PoO(TeO3) (space group Pca21)
functional: r2SCAN with spin-orbit coupling
overall single-axis fraction of the CBM spin texture (r2SCAN): 99 %
r2SCAN VBM valley splitting: 57 meV

PbF3 (space group Pmn21)
functional: r2SCAN with spin-orbit coupling
overall single-axis fraction of the CBM spin texture (r2SCAN): 64 %
r2SCAN VBM valley splitting: 0.000 meV